Simulation summary

## LiO₈ [Cm], under an applied pressure of 1.5 GPa
BEEF-vdW results
atomic volume: 10.9 Å³/atom

## H₂Pb₂Se₂BrCl [Cm]
MVS results
direction-averaged hole mass m_h (harmonic mean): 0.874 m_e